Compound; Symmetry; Case; Functional; Remark; Substitution energy [eV]
PdAgF₄; C2/c, #15; O at the F position (2-fold site), on 1 of 16 sublattice sites; DFT (r2SCAN); -; 1.4
Y2Pt4NiGa3; C222; Cd substituting for Ga (8-fold site), 1 in 9; r2SCAN+SOC; doubtful: it includes the strain energy of another functional's geometry; 0.9
InGa₄Al₃P₈; P4̄2m, #111; S at the P position (next to 1 Al, 2 Ga and 1 In), on 1 of 16 sublattice sites; DFT (LDA); doubtful: it includes the strain energy of another functional's geometry; 0.1
Nb2GaC MAX phase; P63/mmc; Al substituting for Ga, 1 in 8; DFT (PBEsol); -; 0.1
SnB2TiO6; R-3; Ta substituting for Ti, 1 in 4; LAK; doubtful: it includes the strain energy of another functional's geometry; 1.1
τ-manganese aluminum; -; Zn at the Mn position, on 1 of 16 sublattice sites; r2SCAN+rVV10; -; 0.7
ordered Ge₂.₅Si₁.₅C₃; Cm, #8; Sb at the Ge position (site 4 of 5), on 1 of 15 sublattice sites; hybrid DFT (HSE06); doubtful: it includes the strain energy of another functional's geometry; 2.3
Y₃Zn₉Al₂; C2/m, #12; Ge at the Al position, on 1 of 4 sublattice sites; DFT (PBEsol); -; 0.0
6R-TaS2; R3m; N substituting for S (site 1 of 4), 1 in 16; PET-OMat-S (machine-learned potential); doubtful: it includes the strain energy of another functional's geometry; 0.2
Rb₂Ag₄S₃; C2/m, #12; I at the S position (site 3 of 3), on 1 of 12 sublattice sites; DFT (r2SCAN); -; 0.6
Pt₃Au; Pm3̄m, #221; Co at the Au position, on 1 of 8 sublattice sites; DFT (PBEsol); -; -0.2
MnGa4; R-3m; Hf substituting for Mn, 1 in 6; DFT (PBEsol); -; 1.2
IrNi₇GeSi₇; Pm, #6; Zn at the Ni position (site 7 of 7), on 1 of 14 sublattice sites; optPBE-vdW; -; 1.8
montebrasite (LiHAlPO₅); -; Si at the Al position (site 1 of 2), on 1 of 4 sublattice sites; DFT (PBEsol); -; 5.2
LaPbO₂Cl; P2₁/m, #11; Zr at the La position, on 1 of 6 sublattice sites; DFT (PBEsol); -; 2.0
BZO; I4/mcm, #140; Br at the O position (6-fold site), on 1 of 24 sublattice sites; r2SCAN+rVV10; -; 5.9
niobium diselenide; P6₃/mmc, #194; Ir at the Nb position (site 2 of 2), on 1 of 12 sublattice sites; r2SCAN+D3(BJ); doubtful; 2.2
SrLaFeSnO₆; Pc, #7; Zn at the Fe position, on 1 of 4 sublattice sites; hybrid DFT (HSE06); "not the ground state; doubtful: it includes the strain energy of another functional's geometry"; 3.0
Ti₄InGeN₂; P6̄m2, #187; S at the N position, on 1 of 8 sublattice sites; hybrid DFT (HSE06); doubtful: it includes the strain energy of another functional's geometry; 2.3
PtPd4Bi; C2/m; Pb substituting for Bi, 1 in 6; DFT (r2SCAN); -; -0.1
YAuBi2; P4/mmm; Pb substituting for Bi, 1 in 16; MACE-MPA-0 (machine-learned potential); -; 0.1
GeAs₂Te₄; R3̄m, #166; Tl at the Ge position, on 1 of 4 sublattice sites; r2SCAN+rVV10; -; -0.1
Pt₂CuAl; P4/mmm, #123; Au at the Cu position, on 1 of 8 sublattice sites; SevenNet-l3i5 (machine-learned potential); -; 0.6
zinc-blende CdS; F-43m; Ge substituting for S, 1 in 16; DFT (LDA); doubtful: it includes the strain energy of another functional's geometry; 4.0